DFT results

Q: What does hybrid DFT (HSE06) give for Al7Ga2Ag2BS16 (space group C2)?
A: The computed band gap including spin-orbit coupling is 2.75 eV, the D_calc is 3.00 g/cm3 and the E_hull (compound itself excluded from the hull) is 55 meV per atom.

Task: estimate the hybrid DFT (HSE06) result for LuLa15Si24O72 (space group P1).
Answer: computed band gap including spin-orbit coupling 6.12 eV

Task: estimate the hybrid DFT (HSE06) result for MnTe7S8O32 (space group P1).
Answer: computed band gap including spin-orbit coupling 1.92 eV, D_calc 3.90 g/cm3 and E_hull (compound itself excluded from the hull) 156 meV per atom

Q: What does r2SCANh give for Sn16Zn7CaO40 (space group Fmm2)?
A: The computed band gap including spin-orbit coupling is 2.68 eV, the D_calc is 6.02 g/cm3 and the E_hull (compound itself excluded from the hull) is 91 meV per atom.

Task: estimate the hybrid DFT (HSE06) result for LaSc15Ta16O64 (space group C2).
Answer: computed band gap including spin-orbit coupling 5.76 eV

Q: What does hybrid DFT (HSE06) give for TiZr3Sr4O12 (space group P21)?
A: The computed band gap including spin-orbit coupling is 4.65 eV, the D_calc is 5.37 g/cm3 and the E_hull (compound itself excluded from the hull) is 11 meV per atom.

Task: estimate the HSE06+D3 result for Pb24O23Te (space group Amm2).
Answer: computed band gap including spin-orbit coupling 1.86 eV, D_calc 9.28 g/cm3 and E_hull (compound itself excluded from the hull) 51 meV per atom

Q: What does HSE06+D3 give for Pb23GeO24 (space group Amm2)?
A: The computed band gap including spin-orbit coupling is 1.53 eV, the D_calc is 9.59 g/cm3 and the E_hull (compound itself excluded from the hull) is 31 meV per atom.

Q: What does HSE06+D3 give for TiPb9O11 (space group P4)?
A: The computed band gap including spin-orbit coupling is 2.22 eV, the D_calc is 9.38 g/cm3 and the E_hull (compound itself excluded from the hull) is 64 meV per atom.

Q: What does r2SCANh give for Al12CuAg11Se12S12 (space group P1)?
A: The computed band gap including spin-orbit coupling is 2.59 eV, the D_calc is 4.46 g/cm3 and the E_hull (compound itself excluded from the hull) is 9 meV per atom.